hydroxylated m-HfO2(-111) with terminal and bridging OH coverages of 2.3 and 2.3 nm⁻², surface Hf atom (bonded to 6 O, and to C and Zn of the adsorbate; 1.6 Å below the adsorbate-free surface's top heavy atom) beside intact adsorbed ZnMe2, adsorbate coverage of 0.76 per nm²; PBEsol ΔSCF on r2SCAN+rVV10 geometries (remark: its lab check passed, but had no case like this; less sure for a transition metal in a compound); Hf 4f7/2 core-level shift with respect to the substrate line: 0.17 eV